Formula, Space group, System, Functional, Remark, Result
Sr2NH, R-3m, "(10-10) surface, 5.4 Å film", WC, -, E_vac − E_CBM 2.09 eV
NiCo2Ge2, P-6m2, "(11-20) surface, 3.9 Å film", HSE06 hybrid DFT, not the ground state, computed band gap 0.00 eV
PdAu2Ag5, Pbam, "neutral Pd-on-Au antisite defect (Pd_Au), 32-atom cell, μi = μi(pure element)", r²SCAN-L, doubtful: it includes the strain energy of another functional's geometry, formation energy -0.07 eV
Zn3Al2Sn3N8, Pm, "neutral Zn self-interstitial (Zn_i), 32-atom cell, μi = μi(pure element)", DFT-LDA, doubtful: it includes the strain energy of another functional's geometry, formation energy 0.66 eV